Computed values

- orthorhombic ordered Zr0.5Ti0.5GeO4 in Immm, under 10 GPa pressure: HSE06 calculated bandgap 3.28 eV
- cubic TiFe4Pd in F-43m: r²SCAN+SOC (remark: doubtful) calculated bandgap 0.00 eV
- trigonal ordered Zr0.5Ti0.5SeTe in P3m1: LDA calculated bandgap 0.00 eV
- TaNbAsP in Pmm2, -2% biaxial strain in the (001) plane: HSE06 calculated bandgap 0.00 eV